According to HSE, a (110) slab of Ba2Hf3O8 in C2/m, No. 12 (thickness t = 11.4 Å) has an EA of 1.1 eV.

At the v2-sregTM level, a sheet of YSiTe3 in P-31m (2 layers) shows an EA of 4.7 eV.

At the AM05 level, a (11-20) slab of cesium hexafluoroiodate(V) in R-3, No. 148 (thickness t = 4.1 Å) shows an EA of 3.5 eV.

According to HSE, a (100) slab of silver tantalate in P4/mbm, No. 127 (thickness t = 11.0 Å) has an EA of 3.3 eV.

According to WC, the (100) surface of Mg2Cd3Te5 in Imm2 (6.9 Å film) has an EA of 3.3 eV.

According to r²SCAN, the (100) surface of LaBS3 in P21/m (10.0 Å film) has an EA of 3.9 eV.

According to HSE, the (100) surface of PtSnSe in Pca21 (6.3 Å film) has an EA of 4.2 eV.

At the r2SCAN+D3(BJ)-ATM level, a (110) slab of BaGeAs2 in I-42d, No. 122 (thickness t = 7.9 Å) shows an EA of 2.9 eV.